Computed values

- NH<sub>2</sub>/IrO<sub>2</sub>(110), clean surface, undissociated, 0.83 molecules/nm²: r²SCAN+rVV10 (remark: the thin slab distorts) deformation energy of the surface 0.20 eV, deformation energy of the adsorbate 0.08 eV, interaction energy of the deformed adsorbate and surface -3.54 eV, nonlocal dispersion term of the adsorption energy -0.17 eV, zero-point energy change on adsorption 0.17 eV, highest harmonic wavenumber of the adsorbate 3607 cm-1
- Ta(NMe2)5 adsorbed on bare In0.5Ga0.5As(110), undissociated, 0.51 molecules/nm²: r²SCAN+rVV10 (remark: the alloy is an ordered stand-in) deformation energy of the surface 0.25 eV, deformation energy of the adsorbate 1.58 eV, interaction energy of the deformed adsorbate and surface -3.15 eV, nonlocal dispersion term of the adsorption energy -0.89 eV
- MoCl<sub>5</sub> adsorption on Ge(100)-2×1 with a single Cl on each atom of every dimer, undissociated, 0.78 molecules/nm²: r²SCAN+rVV10 deformation energy of the surface 0.00 eV, deformation energy of the adsorbate 0.00 eV, interaction energy of the deformed adsorbate and surface -0.40 eV, nonlocal dispersion term of the adsorption energy -0.28 eV, zero-point energy change on adsorption 0.01 eV, highest harmonic wavenumber of the adsorbate 441 cm-1
- ClF3 adsorbed on fluorinated bixbyite Y2O3(111), with 3.1 bridging F per nm², coverage 0.52 per nm², intact: r²SCAN+rVV10 (remark: at best metastable, as a reacted form is lower in r2SCAN+rVV10) deformation energy of the surface 0.66 eV, deformation energy of the adsorbate 0.80 eV, interaction energy of the deformed adsorbate and surface -3.67 eV, nonlocal dispersion term of the adsorption energy -0.24 eV, zero-point energy change on adsorption 0.01 eV, highest harmonic wavenumber of the adsorbate 567 cm-1
- CpZr(NMe2)3/Cu(100) (clean surface), undissociated, 0.99 molecules/nm²: r²SCAN+rVV10 deformation energy of the surface 0.53 eV, deformation energy of the adsorbate 1.12 eV, interaction energy of the deformed adsorbate and surface -3.47 eV, nonlocal dispersion term of the adsorption energy -1.24 eV
- PH<sub>3</sub> on GaN(10-10) with every top Ga capped by one NH<sub>2</sub> and every top N capped by one H, undissociated, 1.01 molecules/nm²: r²SCAN+rVV10 deformation energy of the surface 0.00 eV, deformation energy of the adsorbate 0.00 eV, interaction energy of the deformed adsorbate and surface -0.27 eV, nonlocal dispersion term of the adsorption energy -0.15 eV, zero-point energy change on adsorption 0.04 eV, highest harmonic wavenumber of the adsorbate 2398 cm-1
- NH<sub>2</sub> on AlN(10-10) with every top Al capped by one OH and every top N capped by one H, undissociated, 1.08 molecules/nm²: r²SCAN+rVV10 (remark: the surface is metastable, as it has a lower form) deformation energy of the surface 0.15 eV, deformation energy of the adsorbate 0.00 eV, interaction energy of the deformed adsorbate and surface -0.57 eV, nonlocal dispersion term of the adsorption energy -0.12 eV, zero-point energy change on adsorption 0.08 eV, highest harmonic wavenumber of the adsorbate 3419 cm-1